Mg14MnSn (Amm2)
functional: r2SCAN meta-GGA
nearest neighbours (Mg–Mg): 3.08 Å
nearest neighbours (Mg–Mn): 3.08 Å
nearest neighbours (Mg–Sn): 3.11 Å

tetragonal Ba2Ag4Bi3Sb (P-4m2)
functional: r²SCAN+rVV10
quadrupole coupling size (Sb): 365 MHz
highest NQR line (Sb): 110 MHz